Calculated properties

monoclinic hafnia in P2₁/c, Al–Ta complex (Al_Hf–Ta_Hf), charge -1, spin 1/2, about C1 symmetry, nucleus: Hf with 7 O at 2.04 to 2.27 Å, 3.45 Å from the atom with the most spin by HSE06 (remark: hardly checked against measurements for such a metal; the isotropic part lacks core polarization) -> isotropic ¹⁷⁷Hf hyperfine coupling a 7.23 MHz, axial ¹⁷⁷Hf hyperfine coupling b (A∥ = a + 2b) 0.26 MHz
HfZrO₄ (HZO) in Pc, Y dopant on a Hf site, polar orthorhombic phase, Hf and Zr in alternate (001) planes, charge 0, spin 1/2, about C1 symmetry, nucleus: Hf with 7 O at 2.02 to 2.22 Å, 2.21 Å from the atom with the most spin by r2SCAN on HSE06 geometries (remark: a lower, rearranged state exists; the defect's images may have set the spin's place; the isotropic part lacks core polarization) -> isotropic ¹⁷⁷Hf hyperfine coupling a -20.3 MHz, axial ¹⁷⁷Hf hyperfine coupling b (A∥ = a + 2b) -0.66 MHz
zircon-type hafnium silicate, La–vacancy complex (La_Hf–V_O), charge +2, spin 1/2, about C1 symmetry, nucleus: Hf with 8 O at 2.04 to 2.29 Å, 2.1 Å from the atom with the most spin by DD-PBE0 on HSE06 geometries (remark: the defect's images may have set the spin's place; the isotropic part lacks core polarization) -> isotropic ¹⁷⁷Hf hyperfine coupling a -18.5 MHz, axial ¹⁷⁷Hf hyperfine coupling b (A∥ = a + 2b) -0.62 MHz